crystal	symmetry	case	theory	remark	result
amorphous ZnSnO3	-	reaction Sn-O + H2O → Sn-OH + H-O of one molecule with one Sn-O bond, at one 2.02 Å bond picked for a low transition state, with the attacked Sn bonded to 5 O, and the leaving O to 1 Zn and 2 Sn at angles of 117° and 141° to the bond	r2SCAN on r2SCAN+rVV10 geometries	the same calculation in r2SCAN+rVV10 missed its lab check on reaction energies; a learned potential made the glass; other bonds change too; the search is unsure in glasses with a metal; the energy may include a settling of the glass	ΔrE relative to the infinitely separated molecule and glass, negative if exoergic 0.22 eV
dehydrated a-SiO2 surface carrying free OH groups (1.4 per nm²) alongside strained, exposed Si atoms	-	intact adsorbed SiH(NMe2)3, coverage 0.69 per nm²	r2SCAN on r2SCAN+rVV10 geometries	one small patch, and a learned potential made the glass; the surface is metastable, as it has a lower form; at best metastable, as a reacted form is lower	adsorbate-induced vacuum level shift relative to the adsorbate-free surface -1.30 eV
α-gallium sesquioxide	-	boron at the gallium position (BGa), charge +4, B relaxed off the site	GGA-PBEsol	rough, as an atom is too loosely held to be harmonic	longitudinal spring constant between boron and its nearest oxygen atom among the neighbors of its relaxed and initial positions 19.9 eV/Å²; B–O bond-stretching force constant k (2nd closest O among the neighbours of B and of its original site) 12.7 eV/Å²; B–O bond-stretching force constant (3rd closest O atom among the neighbours of B and of its original site) 11.4 eV/Å²; longitudinal spring constant between boron and its 4th nearest oxygen atom among the neighbors of its relaxed and initial positions 1.7 eV/Å²; longitudinal spring constant between boron and its 5th nearest oxygen atom among the neighbors of its relaxed and initial positions 2.0 eV/Å²; longitudinal spring constant between boron and its nearest gallium atom among the neighbors of its relaxed and initial positions 6.1 eV/Å²
Ir interstitial in a-SiOCN with 11% H	-	Fermi level at mid-gap	r2SCAN+rVV10 on r2SCAN geometries	not checked against measurements; the glass is a bond-switching model	stable charge state q 0.00 e
cubic diamond (carbon)	-	substitutional cobalt (CoC), charge -2, 3 unpaired electrons	HSE	its small supercell probably lowers the symmetry; from a small supercell, whose images affect the defect strongly	Co–C interatomic distance (4 closest C neighbours) 1.76 angstrom; Co–C stretching force constant for the 4 nearest C neighbors 25.5 eV/Å²
CF3COOH adsorbate on a bare m-HfO2(-111) slab	-	coverage 0.76 per nm², reacted: split into C2O2F3 (on Hf) and H (on O), 1 O-H bond opened	RPBE-D3//r2SCAN+rVV10	not checked against measurements; other products may be lower	energy change on reactive adsorption of the gas-phase molecule (negative if exothermic) -2.36 eV
wurtzite zinc monoxide	P63mc, no. 186	silver at the zinc position adjacent to fluorine at the oxygen position (AgZn–FO), charge 0	r²SCAN	such values missed their lab check	initial-state O 1s core-level binding energy shift relative to the pristine crystal, averaged over 2 atoms at 2.8 Å from the defect center (lower value of 2 inequivalent site types at that distance) -0.50 eV; initial-state O 1s core-level binding energy shift relative to the pristine crystal for an atom 2.8 Å from the defect center (higher value of 2 inequivalent site types at that distance) -0.42 eV; O 1s XPS binding energy shift from the pristine host (initial-state approximation, one atom 3.1 Å away from the defect center) 0.20 eV; O 1s XPS binding energy shift from the pristine host (initial-state approximation, one atom 3.3 Å away from the defect center) 0.21 eV; O 1s binding-energy shift from the defect-free crystal in the initial-state approximation (average of 2 atoms 3.8 Å from the defect center) 0.17 eV; O 1s XPS binding energy shift from the pristine host (initial-state approximation, one atom 4.0 Å away from the defect center) 0.13 eV
bare non-crystalline Al2O3	-	Si atom (bonded to N and 3 C) of intact adsorbed SiMe3(NMe2), coverage 0.90 per nm²	r2SCAN on r2SCAN+rVV10 geometries	one small patch, and a learned potential made the glass; at best metastable, as a reacted form is lower	ground-state partial charge on Si from Bader analysis 2.83 e; Bader atomic charge q(Si) in the core-hole final state, hole charge counted 2.01 e; core-hole-induced increase in the adsorbate's Bader electron count (overestimates CT) 0.07